Formula	Symmetry	System	Method	Remark	Result
SnCaF<sub>6</sub>(01-12)	#148	against: CdTe	r2SCAN meta-GGA	-	semi-local DFT ionization potential (IP) 10.67 eV; E<sub>vac</sub> − E<sub>CBM</sub> (semilocal DFT) 3.98 eV
orthorhombic ZrPbO<sub>3</sub>(120)	-	-	r2SCAN meta-GGA	-	E<sub>surf</sub> 0.84 J/m²
GaCo<sub>3</sub>Sc<sub>2</sub>	#166	-	r2SCAN meta-GGA	the magnetic order is undecided	maximum local moment m<sub>max</sub> 1.66 μ_B; saturation magnetic polarisation J<sub>s</sub> 0.50 T; modulus of the electron spin polarization P(E<sub>F</sub>) 29 %; FM stabilisation energy against the most favourable competing order 1 meV per magnetic atom
Zn2GeTe4	P-3m1	-	r2SCAN+rVV10	-	net magnetization 0.00 μB/atom
Zn<sub>11</sub>Na<sub>2</sub>S<sub>12</sub>	#137	-	r2SCAN+rVV10	-	incompressibility 74 GPa
Ag<sub>2</sub>BaO<sub>2</sub>(211)	#141	-	r2SCAN+rVV10	perhaps lowered by a distortion	E<sub>surf</sub> 0.93 J/m²
AlLiC	#129	-	DD-r2SCANH	-	minimum direct energy gap less the fundamental gap with the dielectric-dependent hybrid DD-r²SCANH 1.43 eV
BiY<sub>2</sub>RbTe<sub>2</sub>(0001)	#164	-	r2SCAN+rVV10	-	E<sub>surf</sub> 0.50 J/m²